Computed values

* AgNaIn2Te4 [I-4, no. 82]: HSE calculated VBM–CBM gap 1.4 eV
* Sr3HfMn2O9 [P-3m1, no. 164]: TASK calculated VBM–CBM gap 1.9 eV
* 3R-Lu2CCl2: revPBE0 calculated VBM–CBM gap 2.5 eV
* In3AlN3As [P3m1, no. 156]: HSE calculated VBM–CBM gap 0.0 eV